bare Pt(111), surface Pt atom (bonded to 9 Pt, and to C and W of the adsorbate; 0.2 Å above the adsorbate-free surface's top heavy atom) beside the adsorbed product of the step W(CO)5* → W(CO)4* + CO* (earlier: W(CO)6 dissociates at its bond to CO), coverage 0.94 per nm² by r²SCAN+rVV10 (remark: the program warned about the relaxation's electronic state; the product may have lower forms) -> shortest Pt-Pt bond distance 2.79 Å, largest bonded Pt–Pt distance 2.93 Å, Pt(surface)-C(adsorbate) bond distance 2.09 Å, Pt(surface)-W(adsorbate) bond distance 3.38 Å